First-principles data

Formula & Space group & Case & Functional & Remark & γ_surf [J/m2] \\
\hline
(10-11)-oriented InBiO2 surface & P63/mmc & - & DFT-r2SCAN & - & 0.76 \\
(20-21)-oriented RaSi4O9 surface & P321 & - & DFT-r2SCAN & perhaps lowered by a distortion & 1.33 \\
(100)-oriented ZnSiBi2 surface & I-42d & - & DFT-r2SCAN & - & 0.51 \\
(01-12)-oriented Fe8MnTa3 surface & P3m1 & - & DFT-r2SCAN & - & 2.80 \\
Zr2TiO6 & Pbcn & (311) surface & DFT-r2SCAN & - & 1.23 \\
(331)-oriented InMoHf2 surface & Fm-3m & - & DFT-r2SCAN & - & 1.99 \\
(120)-oriented βII-lithium zinc orthosilicate surface & - & - & DFT-r2SCAN & - & 0.78 \\
(21-30)-oriented Al3BC surface & P63cm & - & DFT-r2SCAN & - & 1.88 \\